DFT results

compound  case  functional  remark  spin-up RA product [fΩ m²]  spin-down channel area-specific resistance [fΩ m²]
Co at the Σ5 (001) twist grain boundary in fcc Cu  substituting for Cu, 3.13 solute atoms per nm²  PBEsol + Landauer transport  the same calculation in r2SCAN missed its lab check on pure metals' clean boundaries; the functionals differ widely on the added resistance; what a magnetic solute adds depends strongly on the functional; may not be converged  0.336  1.33
Mn at the Σ3(111)[11̄0] symmetric tilt CTB of fcc Ir  replacing Ir, 3.12 solute atoms per nm²  PBEsol + Landauer transport  the same calculation in r2SCAN missed its lab check on pure metals' clean boundaries; what a magnetic solute adds depends strongly on the functional; may not be converged  0.354  0.668
Co-doped (213̄1) twin boundary in hcp Ru  replacing Ru, 3.21 solute atoms per nm²  LDA + Landauer transport  the same calculation in r2SCAN missed its lab check on pure metals' clean boundaries; what a magnetic solute adds depends strongly on the functional; the functionals differ on the solute's moment; may not be converged; its magnetic state is unsure  1.52  1.52
Co at the Σ3 (111)[1-10] symmetric tilt grain boundary (coherent twin) in fcc Rh  substituting for Rh, 5.33 solute atoms per nm²  r2SCAN + Landauer transport  this method missed its lab check on pure metals' clean boundaries; what a magnetic solute adds depends strongly on the functional; may not be converged  0.730  0.531